* TaFeB (space group P-62m): r2SCAN+DMFT at 600 K with a fixed double counting spectral weight on magnetic ions normalised to the total at the poorer edge of the DMFT energy gap, assigned 0 if there is no gap or a broad band sets it 0.00 %, DMFT average long-lived local moment per Fe atom 0.39 Bohr magnetons
* Mo1 Tc2 V8 (space group C2/m), (51-1) face: r2SCAN meta-GGA E_vac − EF 4.74 eV
* Cs3 Te22 (space group I4/m), (001) face: r2SCAN meta-GGA E_vac − EF 4.57 eV
* Al3 Fe1 Na4 O8 (space group P1), (101) face: r2SCAN meta-GGA (remark: may be polar) surface formation energy 1.35 J m⁻²